At the optB88-vdW level, Bi3SbS2Te3Se in Cm shows a ΔH_mix relative to Bi₃SbS₂Te₄ (Cm) and Bi₃SbS₂Se₄ (Cm) of 7.458 meV per atom.